{"formula": "BiMgCsH6", "sg": "P3m1", "xc": "GGA-PBEsol", "theoretical band gap [eV]": 2.39}
{"formula": "Li2AgP", "sg": "P63/mmc", "xc": "MACE-MPA-0 (machine-learned potential)", "remark": "without LO-TO splitting", "ω_max(Γ) [cm⁻¹]": 410}
{"formula": "Zr3TeSe3S2", "sg": "R3", "xc": "GGA-PBE", "remark": "doubtful: the gap is so narrow that the bands may be inverted", "effective mass of electrons [m_e]": 0.44}
{"formula": "PbMgAg2", "sg": "P6_3/mmc", "xc": "r2SCAN meta-GGA", "formation enthalpy [eV/atom]": 0.11}